Calculated properties

| formula | system | theory | remark | B 1s XPS chemical shift vs. B on the Ga site (q = 0) [eV] |
|---|---|---|---|---|
| wurtzite gallium(III) nitride | B(Ga)–As(N) complex, charge +2, atom: B with 3 N at 1.53 to 1.55 Å and 1 As at 2.16 Å, part of the defect | HSE06 ΔSCF on r²SCAN geometries | such values missed their lab check, which had only other elements | 0.55 |